Compound; Symmetry; Functional; Result
La2MnZn3Ge4; P-4m2; r2SCAN; states at the Fermi level 0.38 per eV per atom
AmSi2O2N2; P1, triclinic; r2SCAN; "electron density of states mass 0.37 m_e; effective density of conduction states at 300 K 5.6e+18 per cm³; distance to the next conduction band of its spin 0.66 eV; distance to the conduction bottom of the other spin 0.53 eV; hole mass 48 m_e; hole density of states mass 22 m_e"
SrAu4Al4 intermetallic; I4/m, tetragonal; r2SCAN; "field gradient Vzz (Sr) 6.57 ×10²¹ V/m²; field gradient's asymmetry (Sr) 0.00; quadrupole coupling size (Sr) 48.4 MHz; highest NQR line (Sr) 8.07 MHz; field gradient Vzz (Al) -1.35 ×10²¹ V/m²; field gradient's asymmetry (Al) 0.92"
Tl3Sr2US6; C2/m; r²SCAN+rVV10; "electron mass (along a) 1.9 m_e; electron mass (along b) 23 m_e"
KYSnBr6; P-31c; r²SCAN+rVV10; "electrons per atom (filled shells, K 3p) 6.0; band centre from the valence band top (filled shells, K 3p) -12.62 eV; electrons per atom (filled shells, Y 4d) 1.7; electrons per atom (filled shells, Sn 5s) 2.0; band centre from the valence band top (filled shells, Sn 5s) -4.59 eV; electrons per atom (filled shells, Sn 5p) 1.4"
barium calcium indium arsenide (Ba2CaIn2As4); C2/m, monoclinic; r²SCAN+rVV10; "quadrupole coupling size (Ca) 4.03 MHz; highest NQR line (Ca) 0.864 MHz; field gradient Vzz (In) -9.36 ×10²¹ V/m²; field gradient's asymmetry (In) 0.89; quadrupole coupling size (In) 175 MHz; highest NQR line (In) 27.2 MHz"
Li2MnO2; P-3m1; HSE06; theoretical least direct gap 4.38 eV
CaY2SnO6; R3; r2SCAN; mean electron mass 0.51 electron masses
Sc3Ir2Cu intermetallic; Cmmm, orthorhombic; r2SCAN; theoretical band gap 0.00 eV
scandium hafnium nitride (Sc4HfN4); I4/m, tetragonal; r2SCAN; "permittivity at 633 nm (ε1) -3.4; permittivity at 633 nm (ε2) 8.2"
cesium copper nickel fluoride (Cs2Cu2NiF6); C2/m, monoclinic; r²SCAN+U; theoretical band gap 1.65 eV
silver copper platinum oxide (Ag2CuPtO4); P2/m, monoclinic; HSE06; "theoretical least direct gap 2.18 eV; theoretical band gap with spin-orbit coupling 1.82 eV"
Sc2HfCo3 intermetallic; P-3m1, trigonal; r2SCAN; net moment 0.22 μB per atom
yttrium orthoaluminate; R-3c, rhombohedral; HSE06; "theoretical least direct gap 6.79 eV; theoretical band gap with spin-orbit coupling 6.75 eV"
LiNiMnO4; Imma; r²SCAN+U; "nearest neighbours (Mn–O) 1.90 Å; nearest neighbours (Ni–O) 1.90 Å; nearest neighbours (Li–O) 1.92 Å"
Cs2MgSiS4; Fddd, orthorhombic; r²SCAN+rVV10 shifted to the HSE06 gap; "refractive index at long wavelengths 1.91; electronic permittivity 3.64; refractive index at 589 nm 1.96; birefringence at long wavelengths 0.050; birefringence at 589 nm 0.056; Abbe number 26"
Sc3GaAl; Cmcm; r2SCAN; energy of formation -0.45 eV per atom
Nb2FeNiSn2; I-42d; r2SCAN; "elastic constant (C11) 301 GPa; elastic constant (C12) 94.0 GPa; elastic constant (C13) 94.3 GPa; elastic constant (C33) 305 GPa; elastic constant (C44) 70.6 GPa; elastic constant (C66) 67.2 GPa"
niobium vanadium germanide (Nb2VGe2); P4/mbm, tetragonal; r2SCAN; "magnetisation 0.13 T; spin polarisation at Fermi level 36 %"
K3Na3N2O8; Pbcn, orthorhombic; r²SCAN + SOC; "valence spin splitting 0.00 meV; valence spin splitting coefficient α 0.00 eV Å; conduction spin splitting 0.00 meV; conduction spin splitting coefficient α 0.00 eV Å"
lanthanum nickel palladium silicide (LaNiPdSi2); I-4m2, tetragonal; r2SCAN; "nearest neighbours (Ni–Si) 2.42 Å; nearest neighbours (Pd–Si) 2.42 Å; nearest neighbours (La–Si) 3.22 Å"
cesium strontium uranium sulfide (Cs2SrU3S8); R3m, rhombohedral; r²SCAN+rVV10; "sizes of spin moments (with spin-orbit coupling, U) 1.79 μB; net spin moment (with spin-orbit coupling) 5.66 μB per formula unit"
barium lanthanum bismuth oxide (Ba2LaBiO6); I4/m, tetragonal; r2SCAN; distance to the next valence band 0.07 eV
Y2AgAu3Ga4; P-4m2; r2SCAN; "electrons per atom (filled shells, Ga 4s) 1.2; band centre from the Fermi level (filled shells, Ga 4s) -6.87 eV; electrons per atom (filled shells, Ga 4p) 2.5; band centre from the Fermi level (filled shells, Ga 4p) -3.27 eV"
calcium manganese oxide (Ca5Mn8O13); R3m, rhombohedral; r²SCAN+U; "effective density of valence states at 300 K 7.9e+19 per cm³; distance to the next valence band of its spin 0.00 eV; distance to the valence top of the other spin 0.07 eV"
calcium azide; Fddd, orthorhombic; r2SCAN; "elastic constant (C11) 113 GPa; elastic constant (C12) 57.2 GPa; elastic constant (C13) 22.8 GPa; elastic constant (C22) 101 GPa; elastic constant (C23) 27.9 GPa; elastic constant (C33) 64.5 GPa"
magnesium technetium hydride (Mg3TcH7); P63/mmc, hexagonal; r²SCAN shifted to the HSE06 gap; "refractive index at 589 nm (across c) 2.20; refractive index at 589 nm (along c) 2.16"
NaBaEuSi3O9; P212121; r2SCAN; "electrons per atom (filled shells, Si 3p) 0.9; band centre from the valence band top (filled shells, Si 3p) -4.48 eV; electrons per atom (filled shells, O 2p) 5.1; band centre from the valence band top (filled shells, O 2p) -2.69 eV"
silver zinc fluoride (AgZnF3); P4/mbm, tetragonal; r2SCAN; "nearest neighbours (Zn–F) 2.02 Å; nearest neighbours (Ag–F) 2.49 Å"
MgCoZn2; I4/mmm; r2SCAN; "quadrupole coupling size (Co) 46.5 MHz; highest NQR line (Co) 9.97 MHz; field gradient Vzz (Zn) -3.20 ×10²¹ V/m²; field gradient's asymmetry (Zn) 0.00; quadrupole coupling size (Zn) 9.43 MHz; highest NQR line (Zn) 2.83 MHz"
Ba4Pd2Au intermetallic; I-42d, tetragonal; r2SCAN; "interband ε2 (3 eV) 8.6; interband ε2 (5 eV) 4.2"
Y2MgCu2 intermetallic; P4/mbm, tetragonal; r2SCAN; "reflectance (450 nm) 52 %; reflectance (550 nm) 54 %; reflectance (633 nm) 55 %; reflectance (650 nm) 57 %"